Crystal & Symmetry & Case & Theory & Remark & Result \\
\hline
Be2Sn2As3P & C2 & holes & r2SCAN + SOC & The undoped crystal's own electrons and holes change the coefficient by 10 μV/K or more up to 10¹⁸ per cm³ at 900 K, and the second set's often at heavier doping and lower temperature too. Those values hang on the gap, and on giving electrons and holes the same relaxation time. r2SCAN usually makes a gap too narrow. HSE06 gives these bands a gap of 1.26 eV & peak thermoelectric power factor per relaxation time at 300 K 7.3 ×10¹⁰ W/(m K² s); peak thermoelectric power factor per relaxation time at 600 K 27 ×10¹⁰ W/(m K² s); peak thermoelectric power factor per relaxation time at 900 K 55 ×10¹⁰ W/(m K² s) \\
C6H16Cl2N2O3 & P21, No. 4 & - & r2SCAN+rVV10 and r2SCAN & signs depend on the cell's orientation & piezoelectric polarisation per unit strain, e14 0.03 C m⁻²; piezoelectric polarisation per unit strain, e16 -0.04 C m⁻²; piezoelectric polarisation per unit strain, e21 -0.14 C m⁻²; piezoelectric polarisation per unit strain, e22 0.06 C m⁻²; piezoelectric polarisation per unit strain, e23 0.04 C m⁻²; piezoelectric polarisation per unit strain, e25 0.01 C m⁻² \\
Bi5AgSe8 & F-43m, No. 216 & - & r2SCAN+rVV10 & - & rms atomic displacement of silver per Cartesian direction at 0 K 0.053 Å; rms atomic displacement of bismuth per Cartesian direction at 0 K 0.041 Å; rms atomic displacement of selenium per Cartesian direction at 0 K 0.050 Å \\
SrGe3S4 & Pm, No. 6 & temperature: 300 K & r2SCAN meta-GGA & - & phonon thermal conductivity (κph) 1.9 W m⁻¹ K⁻¹; lattice thermal conductivity κ_pure of isotopically pure material 1.9 W m⁻¹ K⁻¹; lattice thermal conductivity at a grain size of 100 nm 1.6 W m⁻¹ K⁻¹; phonon thermal diffusivity 1.1 mm²/s; ρc_v 1.73 MJ/(m³ K); anharmonic phonon line width in % of frequency (heat-capacity-weighted average) 3.0 \\
Am4OBr6 & P63mc & - & r2SCAN+rVV10 & - & average vibrational frequency of the americium atoms 66 cm⁻¹; average vibrational frequency of the oxygen atoms 339 cm⁻¹; average vibrational frequency of the bromine atoms 101 cm⁻¹ \\
La4Sb3 & I-43d, No. 220 & - & PBEsol + SOC & - & superconducting Tc (mu* = 0.10) 1.9 K; superconducting Tc (mu* = 0.16) 0.72 K \\
In2TiMg & P4/mmm, No. 123 & - & r2SCAN meta-GGA & - & rms atomic displacement of magnesium per Cartesian direction at 298 K 0.095 Å; rms atomic displacement of titanium per Cartesian direction at 298 K 0.085 Å; rms atomic displacement of indium per Cartesian direction at 298 K 0.084 Å \\
barium tungstate & Cmcm, No. 63 & hole-type charge carriers & r2SCAN + SOC & - & thermopower at 600 K for a doping level of 1e+18 cm⁻³ 850 uV/K; thermopower at 600 K for a doping level of 1e+19 cm⁻³ 651 uV/K; thermopower at 600 K for a doping level of 1e+20 cm⁻³ 453 uV/K; thermopower at 600 K for a doping level of 1e+21 cm⁻³ 259 uV/K \\